First-principles data

NaTl (space group Fd-3m) (r2SCAN structure) was studied in LAK (remark: the lattice has imaginary phonons at 295 K in one or more functionals), where its G/A (ballistic) across (001) equals 0.292 ×10¹⁵ S/m², its G/A (ballistic) across (110) equals 0.283 ×10¹⁵ S/m² and its G/A (ballistic) across (111) equals 0.287 ×10¹⁵ S/m².
a free pair of neutral boron and magnesium atoms (lowest electronic state found, relative to the separate atoms) was studied in scalar-relativistic MP2 (remark: not checked against measurements), where its pair interaction energy at an interatomic distance of 1.3 Å equals 8.678 eV, its pair interaction energy at an interatomic distance of 1.4 Å equals 5.962 eV, its pair interaction energy at an interatomic distance of 1.5 Å equals 3.971 eV, its pair interaction energy at an interatomic distance of 1.6 Å equals 2.564 eV, its pair interaction energy at an interatomic distance of 1.8 Å equals 1.007 eV and its pair interaction energy at an interatomic distance of 2 Å equals 0.136 eV.
the reaction [Ru(H2O)6]³⁺ + CH3O3S⁻ ⇌ [Ru(CH3O3S)(H2O)5]²⁺ + H2O in aqueous solution (ligand, in any protonation state: methanesulfonate) was studied in PBE0-D3(BJ)/SMD//B3LYP-D4 with no outer waters (remark: the same calculation in ωB97M-V/SMD missed its lab check; the method's mean absolute error on like measurements is 8.8 log units), where its lg K for complex formation at 25 °C equals 7.1.
Within r2SCAN on HSE06 geometries, N-site F in wurtzite gallium mononitride (charge +1, spin 1/2, about Cs symmetry, nucleus: Ga with 3 N at 1.95 Å, with the most spin) (remark: this charge is never the stable one) is found to have a ⁶⁹Ga quadrupolar coupling constant C_Q of 29.5 MHz and a Voronoi spin population of the atom of 0.355 electrons.
Within rev-vdW-DF2//r2SCAN+rVV10, the reaction 1/2 O2(g) → O(surface) on initially unpassivated aluminum (111) surface with oxygen adsorbed to an areal density of 21.8 atoms/nm² (0.83 nm² cell) (remark: r2SCAN+rVV10 missed its lab check; a rebuilt layer, which a real surface needn't reach) is found to have an average reaction energy from zero to this coverage of -4.94 eV and an incremental reaction energy, averaged from 14.5 per nm² up to this coverage of -5.11 eV.
The etch step Cl(g) → Cl (on the site's own Si), with the surface's Si-Si (the named bond) parted (the first reaction of Cl• near the Si-Si back bond of (*Si)2SiCl2; once the site has reacted with 1 HCl) on Si(111) with every top Si atom bearing a single H (1.15 nm² cell) was studied in RPBE//r2SCAN+rVV10 (remark: r2SCAN+rVV10 missed its lab check on barriers; a barrierless path may exist; another bond may react more easily; its electronic state is in doubt; semilocal DFT tends to lower or remove radicals' barriers; the etchant has already bound at the start; the path was followed in a higher electronic state; the saddle may be that of another motion; without the halogen atom's spin-orbit coupling), where its transition state energy with respect to the separated reactants equals -0.75 eV.
Within detailed balance with unit sticking on optB88-vdW//rev-vdW-DF2, Hdmpd adsorbed on Ru(0001) (Hdmpd: 2,4-dimethyl-1,3-pentadiene) (remark: the same calculation in rev-vdW-DF2 missed its lab check on binding energies) is found to have a log10 k_des (s⁻¹) at 200 °C of -5.8, a log10 k_des (s⁻¹) at 300 °C of -1.4 and a log10 k_des (s⁻¹) at 400 °C of 1.6.
the ReBr3 + Br⁺ + 2e⁻ channel in the electron ionization of gas-phase ReBr4 was studied in ωB97M-V//ωB97X-D3(BJ) (remark: not checked against measurements), where its thermodynamic threshold (T = 0 K) equals 14.25 eV.
Within r2SCAN on r2SCAN+rVV10 geometries, a surface O atom (bonded to Ga and In, and to Ga of the adsorbate; 0.1 Å below the adsorbate-free surface's top heavy atom) beside intact adsorbed GaMe3 on pristine surface of amorphous InGaZnO4 (coverage 0.86 per nm²) (remark: one small patch, and a learned potential made the glass; at best metastable, as a reacted form is lower) is found to have an O Bader charge (ground state) of -1.26 e and a Bader charge on O in the core-hole state, including the charge of the hole of -0.77 e.
the gas-phase reaction Al(acac)Cl2 → Al(CH3)Cl2 + CH3C(O)CHCO (acac: acetylacetonate) was studied in CCSD(T)//PBE0-D3(BJ) (remark: the same calculation in ωB97M-V missed its lab check on main-group barriers; the saddle lies below the separated products; a bond opens before this saddle, over an unknown barrier), where its ΔH‡ at 298 K for one step equals 289.5 kJ mol⁻¹.
Within PBEsol, wz-GaN:Li,Ta with 12.5% Li and 12.5% Ta as percentages of all cation sites (stress-free, one quasi-random Ga36Li6Ta6N48 cell) (remark: not checked against measurements; the gap is narrow, which makes responses unsure) is found to have a static dielectric constant perpendicular to c at fixed strain of 12.47 and a static relative permittivity ε_r along c at constant strain of 23.38.
Within LAK + Boltzmann transport with a constant mean free path, Pd5TlAs (space group P4/mmm) (r2SCAN structure) (remark: the same calculation in r2SCAN missed its lab check) is found to have a Hall carrier density at 295 K from the absolute value of the average Hall coefficient of 2.69 ×10²² cm⁻³ and a Hall mobility μ_H at 295 K per nanometer of mean free path of 0.705 cm²/Vs.
Within HSE06 on r2SCAN geometries, the APB on (110) in carborundum (space group F-43m) (after sliding sideways from the ideal structure) (remark: not checked against measurements) is found to have a planar fault energy of 2180 mJ/m².
Zn0.67Mg0.33O in the wurtzite structure with 4.17% of its O atoms removed without charge compensation (stress-free, one quasi-random Zn32Mg16O46 cell) was studied in r2SCAN+rVV10 (remark: this method missed its lab check), where its electronic dielectric constant in the basal plane equals 3.85 and its ε_∞,∥ equals 3.96.
Within harmonic transition-state theory on r2SCAN+rVV10//rev-vdW-DF2, HCl(ads) → Cl(ads) + H(ads) on Rh(111) with 7.0 Cl atoms per nm² preadsorbed (1.01 nm² cell) (remark: the same calculation in rev-vdW-DF2 missed its lab check on clean surfaces' barriers; the slab's lower magnetic state isn't used) is found to have a log10(k_1/s⁻¹), forward step, T = 200 °C of 8.9, a log10(k_1/s⁻¹), forward step, T = 300 °C of 9.4, a log10(k_1/s⁻¹), forward step, T = 400 °C of 9.8 and a log10 k_b (s⁻¹ per site, unit coverages) at 300 °C of 7.0.
Within transition-state theory on optB88-vdW//r2SCAN+rVV10, the reaction Ru(PhEt)(Et-chd) → Ru(PhEt)* + Et-chd (Ru(PhEt)(Et-chd) = (1-ethyl-1,4-cyclohexadiene)(ethylbenzene)ruthenium) on AlN(0001) with 0.75 ML NH2 + 0.25 ML NH3 on the surface Al atoms (1.00 nm² cell, gas at 10 Pa) (remark: r2SCAN+rVV10 missed its lab check on sticking probabilities; a lower path may exist; an upper limit; crowded by its periodic images; from a constrained structure, not a true saddle; the polar slab has an unscreened field; the product isn't quite the equation's; with estimated vibrations) is found to have a log10 of the net turnover frequency in s⁻¹ at 150 °C, neglecting competing reactions of -16.6, a log10 of the net turnover frequency in s⁻¹ at 250 °C, neglecting competing reactions of -14.1, a log10 of the net turnover frequency in s⁻¹ at 350 °C, neglecting competing reactions of -12.5 and a log10 of the net turnover frequency in s⁻¹ at 450 °C, neglecting competing reactions of -11.2.